Calculated properties

PET-OMat-S (machine-learned potential) run on delta-chromium, point defect Y_Cr (12-fold site), 1 in 32 finished: substitution energy = 4.3 eV
r2SCAN run on Zn3Cd4Te7 in R3m, #160, point defect Tl_Cd (site 1 of 4), 1 in 12 finished: substitution energy = 1.4 eV
PBEsol run on CsRb4Br5 in Immm, Sr substituting for Rb (site 2 of 2), 1 in 12 finished: substitution energy = 0.7 eV
PBEsol run on AuPt6Rh in P4/mmm, #123, point defect Hg_Au, 1 in 4 finished: substitution energy = 0.0 eV